Calculated properties

Within RPBE, Hf transport along the Σ11 (113)/[1-10] symmetric tilt grain boundary in face-centred cubic Cu (remark: the same calculation in r2SCAN missed its lab check) is found to have an energy of substitutional Hf relative to the lowest-energy Hf configuration there of 0.00 eV and an energy of the Hf–vacancy complex on Cu sites above the most stable Hf configuration there of 0.23 eV.
Within r²SCAN, diffusion of Hf along the Rh(111)–α-Al<sub>2</sub>O<sub>3</sub>(0001) coincidence boundary, Al<sub>2</sub>O<sub>3</sub> being Al-terminated (matched at 3:1 surface cells, rotated by 30°, Al2O3 strained by -2.2% and -2.2%) (remark: this method missed its lab check; an idealized interface; the cell's two interfaces act on each other across the thin layer) is found to have an energy of substitutional Hf relative to the lowest-energy Hf configuration there of 0.00 eV and an energy of the Hf–vacancy complex on Rh sites above the most stable Hf configuration there of 0.68 eV.